Simulation summary

Sc6Pt5Ge [P2/m] by DFT-r2SCAN => Ge 4p PDOS per atom integrated over occupied states 3.3, band center ε_4p − EF of occupied Ge states -3.06 eV
C14H18Co2N2O14 [P-1] by r2SCAN+U+rVV10 => C 2p PDOS per atom integrated over occupied states 2.4, occupied C 2p band center relative to the valence band maximum -5.33 eV, O 2p PDOS per atom integrated over occupied states 4.9, occupied O 2p band center relative to the valence band maximum -3.88 eV
CuAu-ordered In0.5Ga0.5Sb by r2SCAN+rVV10 => Sb 5s PDOS per atom integrated over occupied states 1.4, occupied Sb 5s band center relative to the valence band maximum -9.56 eV, Sb 5p PDOS per atom integrated over occupied states 3.4, occupied Sb 5p band center relative to the valence band maximum -2.82 eV
HfZr2 [Cmcm] by DFT-r2SCAN => Hf 5d PDOS per atom integrated over occupied states 3.0, band center ε_5d − EF of occupied Hf states -1.62 eV, Zr 4d PDOS per atom integrated over occupied states 3.1, band center ε_4d − EF of occupied Zr states -1.62 eV